Calculated properties

TiGeTe4 in P2_12_12, no. 18; HSE06; enthalpy of formation -0.28 eV/atom
V-Ni-Zn compound VNi2Zn in P4/mmm, no. 123; PBEsol (remark: without LO-TO splitting); highest optical phonon frequency at Γ 304 cm-1
Ti2NbV2Fe in C2/m, -4.5% biaxial strain in the (100) plane; PET-OMat-S (machine-learned potential); average volume per atom 14.6 Å^3/atom
LaPbSbO6 in P312, no. 149, +2% biaxial strain parallel to (11-20); SCAN; average volume per atom 15.2 Å^3/atom